Simulation summary

Q: What does GGA-PBEsol give for the Mo-Ru-Ni compound MoRu2Ni in #123?
A: The mean atomic volume is 13.0 Å³ per atom.

Task: estimate the r²SCAN+rVV10 result for MnGeCl4 in #12.
Answer: mean atomic volume 23.9 Å³ per atom

Q: What does MACE-MPA-0 (machine-learned potential) give for the cobalt germanide Co3Ge in #225?
A: The mean atomic volume is 11.5 Å³ per atom.

Q: What does r²SCAN+SOC give for the strontium palladium zinc germanide Sr2Pd3ZnGe4 in #115 (-0.5% uniaxial strain along [001])?
A: The mean atomic volume is 19.8 Å³ per atom.

Task: estimate the r²SCAN result for Ti5Al2CN2 in #166.
Answer: mean atomic volume 12.7 Å³ per atom

Task: estimate the GGA-PBEsol result for the lead cadmium tin selenide PbCdSn2Se4 in #74.
Answer: mean atomic volume 25.8 Å³ per atom

Task: estimate the AM05 result for the Ca-Pt-Zn-Ga compound CaPt2ZnGa in #129.
Answer: mean atomic volume 18.1 Å³ per atom

Task: estimate the r²SCAN result for the strontium lead selenide SrPb2Se3 in #71.
Answer: mean atomic volume 30.1 Å³ per atom